DFT results

Calculations on AlF$_{3}$ [R$\bar{3}$] with DFT (r2SCAN) yield a density of 3.03 g/cm³, a signed distance to the hull of all other phases (positive above) of 142 meV/atom and a cohesive energy E$_{c}$ of 5.28 eV/atom. In the lab, AlF3 (R-3c) shows a density of 3.07 g/cm³ (288 to 298 K) and a cohesive energy of 510 kcal/mol, or 5.53 eV per atom (298 K).

Calculations on Pt$_{3}$Ba$_{2}$Ge$_{3}$ [P6$_{3}$/mcm] with r2SCAN+rVV10 yield a density of 8.39 g/cm³, a signed distance to the hull of all other phases (positive above) of 326 meV/atom and a cohesive energy E$_{c}$ of 4.95 eV/atom.

Calculations on AgNiAlBr₆ [R3, no. 146] with DFT (r2SCAN) yield a density of 4.63 g/cm³, a signed distance to the hull of all other phases (positive above) of 44 meV/atom and a cohesive energy E$_{c}$ of 3.00 eV/atom.

With DFT (r2SCAN), we obtain for V$_{12}$SnMg$_{5}$O$_{36}$ [C2/m] a density of 3.88 g/cm³, a signed distance to the hull of all other phases (positive above) of 38 meV/atom and a cohesive energy E$_{c}$ of 5.74 eV/atom.

With r2SCAN+U, we obtain for VCoO$_{4}$ [Imma] a density of 5.14 g/cm³.

Calculations on Hf$_{12}$K$_{6}$N$_{17}$ [P2/m] with DFT (r2SCAN) yield a density of 8.67 g/cm³, a signed distance to the hull of all other phases (positive above) of 64 meV/atom, a cohesive energy E$_{c}$ of 6.19 eV/atom and a D(E$_{F}$) of 0.19 per eV per atom.

With DFT-PBEsol, we obtain for Cs2La3Th3Ge5Se7 [P1] a density of 6.16 g/cm³, a signed distance to the hull of all other phases (positive above) of 152 meV/atom and a D(E$_{F}$) of 0.18 per eV per atom.

With DFT (r2SCAN), we obtain for Ga$_{3}$Ni$_{20}$B$_{6}$ [Fm$\bar{3}$m] a density of 8.56 g/cm³, a signed distance to the hull of all other phases (positive above) of -17 meV/atom, a cohesive energy E$_{c}$ of 5.08 eV/atom and a D(E$_{F}$) of 0.44 per eV per atom.

Calculations on Mg$_{17}$BiLaO$_{20}$ [P2$_{1}$/m] with r2SCAN+U yield a density of 4.45 g/cm³ and a signed distance to the hull of all other phases (positive above) of 41 meV/atom.

Calculations on GaIn$_{5}$Pt$_{3}$Cs [Pmmn] with r2SCAN+rVV10 yield a density of 9.08 g/cm³, a cohesive energy E$_{c}$ of 4.02 eV/atom and a D(E$_{F}$) of 0.37 per eV per atom.

With DFT (r2SCAN), we obtain for Ni$_{8}$Si$_{8}$HTe$_{8}$ [R3m] a density of 5.72 g/cm³, a cohesive energy E$_{c}$ of 3.92 eV/atom and a D(E$_{F}$) of 0.446 per eV per atom.

With r2SCAN+U+rVV10, we obtain for MgNi4O8 [R-3m] a density of 4.83 g/cm³ and a signed distance to the hull of all other phases (positive above) of 69 meV/atom.

With LAK, we obtain for Ba24Ca47Si3P46 [P31m] a density of 2.96 g/cm³ and a signed distance to the hull of all other phases (positive above) of 35 meV/atom.

With r2SCAN+rVV10, we obtain for Cs2AgNdCl6 [Fm-3m] a density of 3.85 g/cm³ and a signed distance to the hull of all other phases (positive above) of 14 meV/atom.

With r2SCAN+U, we obtain for BaVP$_{2}$O$_{8}$ [C2/m] a density of 3.86 g/cm³ and a signed distance to the hull of all other phases (positive above) of -33 meV/atom.

With r2SCAN+rVV10, we obtain for Mo$_{6}$Li$_{3}$NaSe$_{6}$S$_{2}$ [R3] a density of 5.74 g/cm³, a signed distance to the hull of all other phases (positive above) of 15 meV/atom and a cohesive energy E$_{c}$ of 4.49 eV/atom.

Calculations on Pb$_{5}$Na$_{2}$Cl$_{12}$ [C2/m] with r2SCAN+rVV10 yield a density of 4.69 g/cm³, a signed distance to the hull of all other phases (positive above) of 60 meV/atom and a cohesive energy E$_{c}$ of 3.31 eV/atom.

With r2SCAN+U+rVV10, we obtain for Cu$_{6}$Al$_{7}$GeO$_{16}$H [Pm] a density of 4.91 g/cm³ and a signed distance to the hull of all other phases (positive above) of 42 meV/atom.

With r2SCAN+U+rVV10, we obtain for Cu$_{7}$O$_{8}$ [C2/m] a density of 6.02 g/cm³, a signed distance to the hull of all other phases (positive above) of 71 meV/atom and a D(E$_{F}$) of 0.14 per eV per atom.

Calculations on Ba$_{9}$As$_{2}$Se$_{6}$ [C2/m] with DFT (r2SCAN) yield a density of 4.77 g/cm³ and a cohesive energy E$_{c}$ of 4.36 eV/atom.

With DFT (r2SCAN), we obtain for Sr$_{9}$Ba$_{8}$Li$_{14}$H$_{48}$ [Fm$\bar{3}$m] a density of 3.42 g/cm³ and a cohesive energy E$_{c}$ of 2.68 eV/atom.

With DFT (r2SCAN), we obtain for Ba7Ca(O2)8 [I-42m] a density of 5.36 g/cm³, a signed distance to the hull of all other phases (positive above) of 29 meV/atom and a cohesive energy E$_{c}$ of 4.64 eV/atom.

With DFT (r2SCAN), we obtain for Ga$_{13}$Cs$_{3}$As$_{10}$ [R$\bar{3}$] a density of 5.34 g/cm³, a signed distance to the hull of all other phases (positive above) of 40 meV/atom and a cohesive energy E$_{c}$ of 3.01 eV/atom.

With DFT (r2SCAN), we obtain for Nb$_{5}$Hf$_{11}$N$_{16}$ [Cm] a density of 11.61 g/cm³, a signed distance to the hull of all other phases (positive above) of 45 meV/atom, a cohesive energy E$_{c}$ of 7.32 eV/atom and a D(E$_{F}$) of 0.26 per eV per atom.

With r2SCAN+rVV10, we obtain for ReCuCl$_{4}$ [P6$_{3}$mc] a density of 5.10 g/cm³ and a cohesive energy E$_{c}$ of 3.67 eV/atom.

With DFT (r2SCAN), we obtain for Cu$_{3}$PdAs [P4/nmm] a density of 9.20 g/cm³, a signed distance to the hull of all other phases (positive above) of 66 meV/atom, a cohesive energy E$_{c}$ of 3.80 eV/atom and a D(E$_{F}$) of 0.39 per eV per atom.

Calculations on Ir$_{2}$VN [R3m] with DFT (r2SCAN) yield a density of 16.17 g/cm³, a cohesive energy E$_{c}$ of 6.51 eV/atom and a D(E$_{F}$) of 0.656 per eV per atom.

Calculations on Sn$_{2}$LiAs$_{3}$ [Cmc2$_{1}$] with DFT (r2SCAN) yield a density of 4.78 g/cm³, a signed distance to the hull of all other phases (positive above) of 105 meV/atom, a cohesive energy E$_{c}$ of 2.95 eV/atom and a D(E$_{F}$) of 0.03 per eV per atom.

With DFT (r2SCAN), we obtain for Nb$_{3}$AlO$_{6}$ [P6$_{3}$22] a density of 6.08 g/cm³, a signed distance to the hull of all other phases (positive above) of 62 meV/atom and a cohesive energy E$_{c}$ of 6.70 eV/atom.

With DFT (r2SCAN), we obtain for Bi$_{2}$CaO$_{4}$ [P4$_{2}$/mbc] a density of 6.36 g/cm³, a signed distance to the hull of all other phases (positive above) of 42 meV/atom and a cohesive energy E$_{c}$ of 4.41 eV/atom.

With DFT-PBEsol, we obtain for C49 HfSi$_{2}$ [Cmcm] a density of 8.19 g/cm³, a signed distance to the hull of all other phases (positive above) of -63 meV/atom and a D(E$_{F}$) of 0.21 per eV per atom. In the lab, it shows a density of 7.981 g/cm³ (X-ray).

With DFT (r2SCAN), we obtain for MnKTe$_{2}$ [I$\bar{4}$m2] a density of 4.31 g/cm³, a signed distance to the hull of all other phases (positive above) of 127 meV/atom, a cohesive energy E$_{c}$ of 2.90 eV/atom and a D(E$_{F}$) of 0.38 per eV per atom.